Simulation summary

Compound	Symmetry	Case	Method	Remark	Calculated band gap [eV]	experiment
CaTlInBrCl3	Cm	-	evGW0@r2SCAN	-	5.2	-
PbHg2ZnTe4	P3m1	-	LDA	doubtful: the gap is so narrow that the bands may be crossed or inverted	0.1	-
monoclinic AlCsSe3	Cc	-0.8% biaxial strain in the (001) plane	HSE	-	2.8	-
C16 FeZr2	-	-	HSE	-	0.0	band gap = 0 eV (C16, a metal, no gap)
hexagonal C2InNb4Se	P-6m2	-	GGA-PBEsol	-	0.0	-
orthorhombic Ti3W	Cmcm	-	r2SCAN+rVV10	-	0.0	-
rhombohedral IrRh	R-3m	-	HISS+SOC	-	0.0	-
rhombohedral O6PbSc2Ti	R3	+3.6% biaxial strain in the (0001) plane	DD-r2SCANH	-	4.0	-